Compound; Symmetry; Functional; Permittivity at 633 nm (ε1); Permittivity at 633 nm (ε2)
La4Au9Al13; P-6m2, no. 187; DFT (r2SCAN); -1.5; 16